Computed values

* ZnAl2O4 spinel (Fd-3m), -0.5% axial strain in the [110] direction: HSE06 calculated density 4.613 g/cc, average nearest-neighbor distance ⟨dNN⟩ 1.915 Å, distance from oxygen to the closest atom in its first coordination shell 1.909 Å, longest O bond length in the first coordination shell 1.953 Å, mean strain normal to the load axis 0.132 %; vs lab value: unstrained ZnAl2O4 (spinel, Fd-3m): density 4.58 g/cm³